optB88-vdW//r2SCAN+rVV10 predicts that bis(ethylbenzene)molybdenum adsorbed on a full inhibitor layer of butylphosphonic acid (bound by BuPO3H2 → PC4H10O3* + ½ H2; 5.4 per nm²) on clean W(110) (1.48 nm² of surface per supercell) (remark: not checked against measurements) has a molecular ΔE_ads (negative for binding) of -0.89 eV.
rev-vdW-DF2//r2SCAN+rVV10 predicts that methoxo(methyl)bis(methylcyclopentadienyl)hafnium adsorbed on a full inhibitor layer of butylphosphonic acid (bound by BuPO3H2 + OH* → PC4H10O3* + H2O; 3.4 per nm²) on a-SiO2 (4.1 OH/nm²) (1.45 nm² of surface per supercell) (remark: not checked against measurements; one patch of a glass that a learned potential made; the slab has a lower form) has a molecular ΔE_ads (negative for binding) of -0.95 eV.
rev-vdW-DF2//r2SCAN+rVV10 gives bis(2,4-dimethylpentadienyl)ruthenium adsorbed on a full inhibitor layer of acetic acid (bound by AcOH + NH2* → C2H3O2* + NH3; 4.3 per nm²), less one molecule per cell, on amorphous Si3N4 with 4.3 NH2 and 4.3 NH per nm² (1.16 nm² cell) (remark: not checked against measurements; one patch of a glass that a learned potential made; the slab has a lower form) a molecular ΔE_ads (negative for binding) of -0.71 eV.
optB88-vdW//r2SCAN+rVV10 gives bis(ethylcyclopentadienyl)ruthenium adsorbed on a full inhibitor layer of hexanethiol (bound by HexSH → C6H13S* + ½ H2; 5.7 per nm²), less one molecule per cell, on bare Ru(0001) (1.57 nm² cell) (remark: not checked against measurements) a molecular ΔE_ads (negative for binding) of -0.76 eV.